{"compound": "the gas-phase dissociation Zn(O2CH)2 → Zn(O2CH) + O2CH", "method": "ωB97M-V//ωB97X-D3(BJ)", "remark": "not checked against measurements", "bond dissociation energy at 0 K [eV]": 4.55}
{"compound": "the gas-phase dissociation BFBr2 → BBr2 + F", "method": "ωB97M-V//ωB97X-D3(BJ)", "remark": "not checked against measurements", "bond dissociation energy at 0 K [eV]": 7.11}